Simulation summary

Compound & Symmetry & Theory & K_0 [GPa] \\
\hline
GaPtZr₄ & I422 & DFT-PBEsol & 133 \\
Zr₆CO₂ & P3̄1m & DFT (r2SCAN) & 166 \\
Y₃Sb₂Te & P3̄m1 & PET-OMat-S (machine-learned potential) & 60 \\
YSc2In3N6 & Cm & SevenNet-0 (machine-learned potential) & 166 \\
Y₆SiTe₃S₂ & C2/m & PET-OMat-S (machine-learned potential) & 67 \\
Hg₄CdS₂Se₃ & I4̄m2 & Stillinger-Weber (force field) & 56 \\
Sc₃SiSe₂ & Immm & PET-OMat-S (machine-learned potential) & 79 \\
ZnMg₃Cd₄S₂Te₆ & Cm & PET-OMat-S (machine-learned potential) & 38 \\